| crystal | symmetry | theory | remark | net magnetic moment μ [Bohr magnetons per atom] |
|---|---|---|---|---|
| LiPd2Al | Fm-3m | r²SCAN | - | 0.00 |
| K2Ta2WO9 | P31m | r²SCAN | - | 0.00 |
| LiCuAl | Imma | r²SCAN | - | 0.00 |
| InSiHSe4 | P2 | PBEsol | - | 0.00 |
| CaNiPdP2 | I-4m2 | r²SCAN | - | 0.00 |
| K2Ra | P63/mmc | r²SCAN | - | 0.09 |
| BaNiSn2Bi | I4mm | r²SCAN | - | 0.00 |
| RbH2PO2 | Imm2 | HSE06 | - | 0.00 |
| Li2CrO4 | Cmcm | r²SCAN | - | 0.00 |
| CsAgF3 | I4/mcm | r²SCAN | - | 0.00 |
| LaPtH3 | I4/mcm | r²SCAN | - | 0.00 |
| ZnInPO4 | Pna21 | r²SCAN+rVV10 | - | 0.00 |
| CdZrN2 | R-3m | r²SCAN | - | 0.00 |
| BeAs | F-43m | r²SCAN+rVV10 | - | 0.00 |
| half-Heusler ScPtSb | F-43m | r²SCAN | - | 0.00 |
| Ba2ZnMoO6 | P-3m1 | HSE06 | - | 0.00 |
| orthorhombic BaCl2 | Pnma | r²SCAN | - | 0.00 |
| CrB-type NiB | - | r²SCAN | - | 0.00 |
| Ta3O7F | Cmm2 | HSE06+D3 | - | 0.00 |
| Sr2ThS3 | C2/m | PBEsol | - | 0.00 |
| NaInPb6 | P-6m2 | r²SCAN | - | 0.00 |
| Rh4As | Cmmm | r²SCAN | the magnetic order is undecided | 0.22 |
| Na2Ba2Po2O | I4/mmm | r²SCAN | - | 0.00 |
| PbSbO2I | Cmcm | r²SCAN+rVV10 | - | 0.00 |
| Li4RuRhSi3 | Imm2 | r²SCAN | - | 0.00 |
| TeSe2 | C2 | optB86b-vdW | - | 0.00 |
| SnTa2O6 | P-31m | r²SCAN+rVV10 | - | 0.00 |
| CsSnAs | Pmn21 | r²SCAN | - | 0.00 |
| KMn4As3 | R-3m | r²SCAN+rVV10 | - | 0.00 |
| TlIBr | I4/mmm | r²SCAN+rVV10 | - | 0.00 |
| BaSrSnO4 | I4mm | HSE06 | - | 0.00 |
| InSbTe2 | R-3m | r²SCAN | - | 0.00 |